Calculated properties

- single Sr atom on freestanding pristine monolayer 1H-WS2: RPBE on r2SCAN+rVV10 geometries (remark: the same calculation in r2SCAN+rVV10 missed its lab check) binding energy at the global-minimum site with respect to the free atom, positive if bound 0.23 eV, E_TS − E_free atom for penetration through the sheet 7.23 eV
- one K atom on free-standing graphene with a divacancy whose 4 rim atoms each carry one H: HSE06+rVV10 on r2SCAN+rVV10 geometries (remark: the same calculation in r2SCAN+rVV10 missed its lab check) binding energy at the global-minimum site with respect to the free atom, positive if bound 1.46 eV, E_TS − E_free atom for penetration through the sheet 3.36 eV, energy change from an adatom on the pristine sheet to the most stable site -0.12 eV, energy relative to an adatom on the pristine sheet at the transition state for passing through 4.69 eV